Calculated properties

## chalcopyrite zinc germanium dinitride, (102) facet
r2SCAN+rVV10 results
surface energy: 2.26 J/m2